Crystal & Symmetry & Case & Functional & Remark & Result \\
\hline
hafnon (hafnium silicate) & - & Ge$_{\mathrm{Hf}}$, lowest-energy configuration for each charge state & DD-r2SCAN & not checked against measurements & relaxation volume ΔV$_{rel}$ of the -2 charge state, Fermi energy at the valence band edge 11.2 Å³; relaxation volume ΔV$_{rel}$ of the -2 charge state, Fermi energy at the conduction band edge 3.4 Å³; dΔE_f/dε for (001) in-plane biaxial strain (positive in tension), q = -2, ε$_F$ = 0 at the VBM -208 meV/%; dE^f/dε under [100] uniaxial tension, charge state -2, E$_F$ = E$_V$ -99 meV/% \\
B-tantalum pentoxide & C2/c, no. 15 & S$_{\mathrm{O}}$, 4e position, CN = 2 (Ta), average neighbour distance 1.91 Å & r2SCAN with HSE06 band edges & - & ZPL position for electron capture by a center of charge +1 2.81 eV; lattice relaxation energy for electron capture by the +1 charge state 0.99 eV; mean phonon energy ħω for electron capture at q = +1 56 meV; lower bound on the Huang–Rhys factor S for electron capture in charge state +1 17.7; classical electron capture barrier ΔE$_b$ (initial charge +1) 0.85 eV; emission linewidth at 300 K for electron capture by the +1 charge state 0.62 eV \\
gas-phase ion-pair formation e⁻ + SbH2(OiPr) → SbH2⁻ + OiPr⁺ (rearranged) + e⁻ & - & - & ωB97M-V//ωB97X-D3(BJ) & not checked against measurements & 0 K thermochemical threshold energy 6.97 eV \\
AlSb & F-43m & N on Sb's site & DD-RSH-CAM & a charge may not be stable; spin-orbit coupling matters here, and is left out & double acceptor level (−1/−2) above E$_v$ 1.56 eV; double acceptor level (−1/−2) below E$_c$ 0.23 eV \\
O vacancy with 2 added F atoms near the amorphous Al$_2$O$_3$/amorphous InGaZnO$_4$ interface & - & z = 2.4 Å into amorphous InGaZnO$_4$, with z = 0 at interface 1 & HISS & one site in one model; not checked against measurements & total detachment energy of 2 F to free atoms at unchanged charge state 0 10.48 eV; energy required to remove 2 F as free atoms, with E$_F$ at the CBM of amorphous InGaZnO$_4$ 10.48 eV \\
Si vacancy near the heterointerface of Si$_{0.75}$Ge$_{0.25}$ coherently grown on Si(001) & - & Δz = 4.8 Å into Si from interface 1, site with coordination 4 (all Si) & HSE06 hybrid DFT & one site in one model & net spin moment of the cell at charge 0 0.00 μB; minimum Si–Si distance across the vacancy (q = 0) 2.95 Å \\
P21/c monoclinic phase of HfO$_2$ with Ca dopants at 6.25% of cation sites and charge-neutralizing O vacancies at 3.12% of sites & - & epitaxially strained to the (001) plane of the polar phase at 0% biaxial strain, in its own lowest-energy orientation, single Hf$_{30}$Ca$_2$O$_{62}$ SQS & r2SCAN meta-GGA & not checked against measurements & pseudocubic short-axis length 5.034 Å; intermediate axis length of the pseudocubic unit cell 5.257 Å; length of the longest pseudocubic cell edge 5.306 Å \\
hydroxylated monoclinic HfO$_2$ ($\bar{1}$11) facet with 2.3 terminal OH and 2.3 μ-OH groups per nm² & - & surface O atom (bonded to 2 Hf, and to C of the adsorbate; 0.6 Å below the adsorbate-free surface's top heavy atom) beside intact adsorbed CoCp(CO)2, at a coverage of 0.76/nm² & r2SCAN on r2SCAN+rVV10 geometries & a bond of the surface opens & ground-state Bader charge of O -1.28 e \\
a-InGaZnO (In:Ga:Zn = 5:1:3) & - & O atom (of a hydroxyl; neighbours Zn at 2.03 Å (which has 4 O), In at 2.36 Å (6 O), In at 2.39 Å (6 O); H at 0.969 Å; 0.97 Å from the defect) at interstitial H (charge +1; as a hydroxyl; nearest metals Zn at 2.4 Å, In at 2.7 Å, Ga at 2.8 Å, In at 2.8 Å and Zn at 3.0 Å) & HSE06 on r2SCAN geometries & such values missed their lab check; a learned potential made the glass & NQCC C_Q for ¹⁷O -6.12 MHz; quadrupolar asymmetry 0.57 \\
gas-phase dissociative electron attachment e⁻ + Rh(acac)(chd) → Rh(acac)⁻ + chd & - & acac: acetylacetonato, chd: 1,3-cyclohexadiene & r2SCAN-D4//ωB97X-D3(BJ) & not checked against measurements; a ground state's spin is unsure & 0 K thermochemical threshold energy 2.73 eV \\
SiHI$_2$* → SiI$_2$* + H* on Si-terminated TiSi(210) (b < c < a) & - & - & harmonic transition-state theory on optB88-vdW//rev-vdW-DF2 & the same calculation in rev-vdW-DF2 missed its lab check on barriers; a bond is so stretched that an adsorbate may be little more than its pieces; the barrier may be far too high, as the path may not begin at the reactant's lowest pose & log10 of the forward rate constant in s⁻¹ at 200 °C 6.7; log10 of the forward rate constant in s⁻¹ at 300 °C 7.8; log10 of the forward rate constant in s⁻¹ at 400 °C 8.7; log10(k$_{rev}$/s⁻¹) at 300 °C, per site at unit coverages 9.1 \\
the reaction CO* → C* + O* on Rh(111) precovered with 9.9 CO per nm² & - & 1.01 nm² cell & harmonic transition-state theory on rev-vdW-DF2 & this method missed its lab check on clean surfaces' barriers & log10 of the forward rate constant in s⁻¹ at 200 °C -23.5; log10 of the forward rate constant in s⁻¹ at 300 °C -17.2; log10 of the forward rate constant in s⁻¹ at 400 °C -12.7; log10(k$_{rev}$/s⁻¹) at 300 °C, per site at unit coverages -1.5; common logarithm of the reaction probability per surface collision from the gas phase at 300 °C, layer blocking not included -20.6 \\